Computed values

[PBEsol on r²SCAN+rVV10 geometries] Cd dopant on the Zn sublattice at the (21-30)-plane 180° domain wall in wurtzite ZnO, IDB* wall with one kink per 2.5 unit cells, moving by kink propagation, q = 0, wall area per defect 89 Å² (remark: not checked against measurements): migration barrier for the domain-wall step through the defect, easier direction = 0.421 eV, domain-wall step barrier through the defect, harder direction = 0.423 eV, largest overall uphill energy for the domain wall to get past the defect, easier of the two directions = 0.556 eV, overall barrier to wall passage through the defect, higher-barrier direction = 0.580 eV, barrier to domain-wall motion in the defect-free reference, same wall area = 0.482 eV
[r²SCAN on r²SCAN+rVV10 geometries] La-doped 180° (010) domain wall (La on the Hf site) in the polar orthorhombic Pca2_1 phase of HfO2, with the tetragonal pattern reversed and the polar layers in register, which is locally Pbca, at -2% biaxial strain across the polar axis, charge -1, defect at (0, 0, 0) of the non-polar parent's cell, one defect per 52 Å² of wall, wall moving with oxygen crossing the cation plane (remark: not checked against measurements; uncorrected for its images' field, which can attract the wall): migration barrier for the domain-wall step through the defect, easier direction = 0.775 eV, domain-wall step barrier through the defect, harder direction = 0.882 eV, largest overall uphill energy for the domain wall to get past the defect, easier of the two directions = 0.921 eV, overall barrier to wall passage through the defect, higher-barrier direction = 0.987 eV